With PET-OMat-S (machine-learned potential), we obtain for ordered Sn0.45Ge0.15Si0.4 [C2, No. 5] a polycrystalline longitudinal elastic wave velocity v_l of 4.600 km s⁻¹, a S-wave velocity of the polycrystalline material of 2.707 km s⁻¹ and a Debye temperature (elastic) of 295.5 K.
With PBEsol, we obtain for Ca2F8Rh [C2/m, No. 12] a polycrystalline longitudinal elastic wave velocity v_l of 5.197 km s⁻¹, a S-wave velocity of the polycrystalline material of 2.598 km s⁻¹ and a Debye temperature (elastic) of 365.9 K.
With PET-OMat-S (machine-learned potential), we obtain for Fe5Hf [F-43m, No. 216] a polycrystalline longitudinal elastic wave velocity v_l of 5.065 km s⁻¹, a S-wave velocity of the polycrystalline material of 2.653 km s⁻¹ and a Debye temperature (elastic) of 376.6 K.
With PBEsol, we obtain for Ga2Al2PSb2As [Pmm2] a polycrystalline longitudinal elastic wave velocity v_l of 4.962 km s⁻¹, a S-wave velocity of the polycrystalline material of 2.816 km s⁻¹ and a Debye temperature (elastic) of 318.6 K.
Calculations on Ba4BiHg4K4Sb3 [P-43m, No. 215] with PBEsol yield a polycrystalline longitudinal elastic wave velocity v_l of 2.715 km s⁻¹, a S-wave velocity of the polycrystalline material of 1.570 km s⁻¹ and a Debye temperature (elastic) of 159.6 K.
With PBEsol, we obtain for Ge5Nb2SiW [C2, No. 5] a polycrystalline longitudinal elastic wave velocity v_l of 6.104 km s⁻¹, a S-wave velocity of the polycrystalline material of 3.712 km s⁻¹ and a Debye temperature (elastic) of 492.0 K.
Calculations on AgAlCo2 [P3m1, No. 156] with PBEsol yield a polycrystalline longitudinal elastic wave velocity v_l of 5.349 km s⁻¹, a S-wave velocity of the polycrystalline material of 2.662 km s⁻¹ and a Debye temperature (elastic) of 377.5 K.
With HSE06, we obtain for Cu2IrNi2Ta [Imm2, No. 44] a polycrystalline longitudinal elastic wave velocity v_l of 5.165 km s⁻¹, a S-wave velocity of the polycrystalline material of 2.640 km s⁻¹ and a Debye temperature (elastic) of 381.9 K.
With PET-OMAD-S (machine-learned potential), we obtain for AsB4In4P2Sb5 [Fmm2, No. 42] a polycrystalline longitudinal elastic wave velocity v_l of 4.447 km s⁻¹, a S-wave velocity of the polycrystalline material of 2.319 km s⁻¹ and a Debye temperature (elastic) of 273.3 K.
With PBEsol, we obtain for FLi3Te [Pm-3m, No. 221] a polycrystalline longitudinal elastic wave velocity v_l of 4.722 km s⁻¹, a S-wave velocity of the polycrystalline material of 2.899 km s⁻¹ and a Debye temperature (elastic) of 391.0 K.
With PBEsol, we obtain for Sc6Bi3Te2S [C2/m] a polycrystalline longitudinal elastic wave velocity v_l of 4.198 km s⁻¹, a S-wave velocity of the polycrystalline material of 2.337 km s⁻¹ and a Debye temperature (elastic) of 269.0 K.
With HSE06, we obtain for Pt10CdSbSi2 [I4/mmm] a polycrystalline longitudinal elastic wave velocity v_l of 4.367 km s⁻¹, a S-wave velocity of the polycrystalline material of 2.122 km s⁻¹ and a Debye temperature (elastic) of 282.9 K.
With HSE06, we obtain for GeSi2Sr3Zn3 [R32, No. 155] a polycrystalline longitudinal elastic wave velocity v_l of 4.787 km s⁻¹, a S-wave velocity of the polycrystalline material of 2.935 km s⁻¹ and a Debye temperature (elastic) of 331.7 K.
With MACE-MPA-0+D3(BJ) (machine-learned potential), we obtain for Al11InP2Sb10 [Amm2, No. 38] a polycrystalline longitudinal elastic wave velocity v_l of 4.834 km s⁻¹, a S-wave velocity of the polycrystalline material of 2.510 km s⁻¹ and a Debye temperature (elastic) of 276.6 K.
Calculations on B2Ni4PdPt [Amm2, No. 38] with PBEsol yield a polycrystalline longitudinal elastic wave velocity v_l of 5.258 km s⁻¹, a S-wave velocity of the polycrystalline material of 2.158 km s⁻¹ and a Debye temperature (elastic) of 335.1 K.
Calculations on Cs2BiF6 [Fm-3m] with SevenNet-0 (machine-learned potential) yield a polycrystalline longitudinal elastic wave velocity v_l of 1.747 km s⁻¹, a S-wave velocity of the polycrystalline material of 0.881 km s⁻¹ and a Debye temperature (elastic) of 100.8 K.